[DD-RSH-CAM] Sr2GaTaO6 (Fm-3m), S substituting for O, 1 in 18 (remark: doubtful: the cell's symmetry or starting geometry may have kept it from a lower structure): calculated widest DOS gap near the Fermi level E_F = 5.463 eV, calculated occupied-unoccupied gap = 5.463 eV